We ran DFT-r2SCAN on NiZr3O (space group Cmcm) and found that its computed band gap is 0.00 eV.
When AgIn3P2Se2 (space group P-4m2) is calculated with r2SCAN+rVV10, quasi-harmonic to first order, the mean linear thermal expansion at 300 K by r2SCAN is 2.3 10⁻⁶/K, the mean linear thermal expansion from 300 to 1000 K by r2SCAN is 2.8 10⁻⁶/K, the mean Grüneisen parameter at 300 K by r2SCAN is 0.29 and the thermal pressure coefficient at 300 K by r2SCAN is 0.42 MPa/K.
When the (112) surface plane of Ga2Zn2Pr (space group I4/mmm) is calculated with DFT-r2SCAN, the work function is 4.15 eV.
When RuMnSr2O6 (space group I4/m) is calculated with DFT-r2SCAN (remark: the magnetic order is undecided), the largest atomic moment is 3.06 μB, the magnetisation is 0.00 T, the size of the spin polarisation at Fermi level is 0.00 % and the lead of parallel spins over the best other order is -97 meV per magnetic atom.
We ran r2SCAN+U with independent particles and r2SCAN+U's gap, at long wavelengths on Ruddlesden–Popper Sr3V2O7 (space group I4/mmm) and found that its long-wave birefringence by independent particles is 0.172 and its long-wave refractive index by independent particles is 2.36.
We ran r2SCAN+DMFT at 600 K with no U on the anions, paramagnetic, at long wavelengths on VMgO3 (space group Cmcm) and found that its long-wave refractive index by DMFT is 1.898.
We ran DFT-r2SCAN on Be3Ta (space group R-3m) and found that its volume is 10.4 Å³ per atom.
When ilmenite-type ZnGeO3 (space group R-3) is calculated with Boltzmann equation in r2SCAN, the share of the lattice thermal conductivity that is tunnelling between modes at 300 K by the Boltzmann equation in r2SCAN is 4.00 %, the ratio of the best direction's lattice thermal conductivity to the worst's at 300 K by the Boltzmann equation in r2SCAN is 1.49, the lattice thermal conductivity in its worst direction at 300 K by the Boltzmann equation in r2SCAN is 7.15 W/(m K), the mean width of the phonons, as a share of their frequency, at 300 K by the Boltzmann equation in r2SCAN is 1.80 % and the mean lattice thermal conductivity in r2SCAN at 300 K is 9.5 W/(m K).
We ran DFT-r2SCAN on Co3Zn5 (space group P4/mmm) and found that its density is 8.35 g/cm³, its energy above competing phases is 61 meV/atom, its cohesive energy is 2.70 eV/atom and its states at Fermi level is 0.27 per eV per atom.
We ran DFT-r2SCAN on Ti5HfC5 (space group C2/m) and found that its phonon-limited resistivity at 300 K is 31.5 μΩ cm.
When RhCr8 (space group I4/mmm) is calculated with DFT-r2SCAN, the density is 7.25 g/cm³, the energy above competing phases is 54 meV/atom, the cohesive energy is 3.68 eV/atom and the states at Fermi level is 0.64 per eV per atom.
We ran DFT-r2SCAN on MgZnO2 (space group Pmc21) and found that its bulk modulus is 137 GPa.
When ordered Mg0.25Cd0.5Zn0.25Te (space group I-4) is calculated with DFT-r2SCAN, the volume is 33.2 Å³ per atom.
When MoHoN2 (space group Pnma) is calculated with DFT-r2SCAN (remark: 4f moments left out), the magnetic moment is 0.00 μB per atom.
We ran DFT-r2SCAN on Co2MnAl (space group Fm-3m) and found that its density is 7.33 g/cm³, its energy above competing phases is 7 meV/atom, its cohesive energy is 4.41 eV/atom and its states at Fermi level is 0.41 per eV per atom.
We ran DFT-r2SCAN on the (101) surface plane of CuSmSb2 (space group P4/nmm) and found that its work function is 4.46 eV.
We ran Boltzmann equation in r2SCAN+U on WLuO4 (space group P2/c) (remark: without scattering by spins) and found that its ratio of the best direction's lattice thermal conductivity to the worst's at 300 K by the Boltzmann equation in r2SCAN+U is 1.80, its lattice thermal conductivity in its worst direction at 300 K by the Boltzmann equation in r2SCAN+U is 4.53 W/(m K) and its mean lattice thermal conductivity at 300 K by the Boltzmann equation in r2SCAN+U is 6.61 W/(m K).
We ran r2SCANh on Aurivillius-phase W2Bi2O9 (space group Pbcn) and found that its formation energy is -1.95 eV per atom.
When Pd5Ge2 (space group C2/c) is calculated with anisotropic Eliashberg theory in r2SCAN, the superconducting temperature by anisotropic Eliashberg theory in r2SCAN, with any correction for spin-orbit coupling is 0.4 K.
We ran r2SCAN+rVV10 on Hg2MgSe3 (space group Imm2) and found that its largest acousto-optic figure of merit for longitudinal sound is 73.07 10⁻¹⁵ s³/kg, its largest Brillouin figure n⁷p²/ρv is 788.3 10⁻⁹ m² s/kg, its change of the mean refractive index with pressure is -19.47 10⁻³ per GPa and its largest stress-optic coefficient is 34.9 per TPa.
When CaGeO3 (space group R-3) is calculated with DFT-r2SCAN, the density is 4.61 g/cm³, the energy above competing phases is 83 meV/atom and the cohesive energy is 5.35 eV/atom. When CaGeO3 (perovskite, Pnma) is measured, the density is 5.17 g/cm³.
We ran derived from Berry phases for the Born charges (r2SCAN+U) on VHfO4 (space group C2/m) and found that its largest principal Born charge of V is 5.26 e.
We ran DFT-r2SCAN on CaAu2O4 (space group I41/a) and found that its Debye mean of the sound speeds is 2.68 km/s, its highest sound speed in any direction is 5.20 km/s, its lowest sound speed in any direction is 1.82 km/s, its acoustic impedance of a polycrystal is 41.0 MRayl and its least lattice thermal conductivity at 300 K by Cahill's model is 0.86 W/(m K).
When chi-Fe5C2 is calculated with DFT-r2SCAN, the magnetic moment is 1.62 μB per atom.
We ran r2SCAN+U+rVV10 on Ra2CuO2Cl (space group R-3m) and found that its density is 6.04 g/cm³ and its energy above competing phases is -25 meV/atom.
When silicon monotelluride (SiTe) (space group Cmc2_1) (carriers: electrons, per-atom: 0.02) is calculated with DFT-r2SCAN, the superconducting temperature with 0.02 electrons per atom in r2SCAN is 0.6 K, the superconducting temperature by anisotropic theory with 0.02 electrons per atom in r2SCAN is 0.7 K, the electron-phonon coupling λ with 0.02 electrons per atom in r2SCAN is 0.43 and the logarithmic mean energy of the phonons that couple with 0.02 electrons per atom in r2SCAN is 8.6 meV.
When InZnAgSe3 (space group I-42d) is calculated with DFT-HSE06, the magnetic moment is 0.00 μB per atom.
When AgCuZnSiTe4 (space group I-4) (temperature: 300) is calculated with DFT-HSE06, the lattice thermal conductivity in its best direction at 300 K by the Boltzmann equation in HSE06 is 3.03 W/(m K), the mean lattice thermal conductivity with one isotope of each element at 300 K by the Boltzmann equation in HSE06 is 2.84 W/(m K), the share of the heat-carrying phonons' scattering that is by four-phonon collisions at 300 K by the Boltzmann equation in HSE06 is 15.2 %, the free path beyond which half of the heat is carried at 300 K by the Boltzmann equation in HSE06 is 78.5 nm, the lattice thermal conductivity along a at 300 K by the Boltzmann equation in HSE06 is 3.03 W/(m K) and the lattice thermal conductivity along b at 300 K by the Boltzmann equation in HSE06 is 3.03 W/(m K).
When ZnMnCr4S8 (space group F-43m) (temperature: 300) is calculated with DFT-r2SCAN (remark: without scattering by spins), the lattice thermal conductivity in its best direction at 300 K by the Boltzmann equation in r2SCAN is 17.31 W/(m K), the mean lattice thermal conductivity with one isotope of each element at 300 K by the Boltzmann equation in r2SCAN is 17.65 W/(m K), the lattice thermal conductivity along a at 300 K by the Boltzmann equation in r2SCAN is 17.31 W/(m K), the lattice thermal conductivity along b at 300 K by the Boltzmann equation in r2SCAN is 17.31 W/(m K) and the lattice thermal conductivity along c at 300 K by the Boltzmann equation in r2SCAN is 17.31 W/(m K).
We ran Boltzmann equation in r2SCAN+rVV10, with P's mass set to 74.9 on chalcopyrite SnBeP2 (temperature: 300, grain: 20, mass of: P, mass: 74.9) and found that its mean lattice thermal conductivity in grains of 20 nm at 300 K by the Boltzmann equation in r2SCAN, with one element's mass changed is 4.43 W/(m K).
When BiLa3O7 (space group Cmcm) is calculated with DD-r2SCANH with spin-orbit coupling, the computed band gap is 3.52 eV.
We ran DFT-r2SCAN on the (110) surface of Fe14CoAl (space group Cmmm) and found that its surface energy is 2.56 J/m².